Calculated properties

Ba3Mg2In9 (Immm) | DFT (r2SCAN) | unscreened Drude plasma frequency ħω_p 3.40 eV | smallest principal value of unscreened ħω_p 2.88 eV | lowest plasmon frequency 10.74 eV | Q_LSP (−ε′/ε″) at 633 nm 0.23 | solar-weighted absorptance of an optically thick sample 37 % | luminous transmittance of a 10 nm thick film 17 %